DFT results

We ran HSE06 on cubic Zr3InN (space group Pm-3m) and found that its lowest optical phonon at the zone centre (negative if imaginary) is 21.89 cm⁻¹. When Ru2Co (space group P-62m) is calculated with r²SCAN, the resistivity at 300 K is 28 μΩ cm.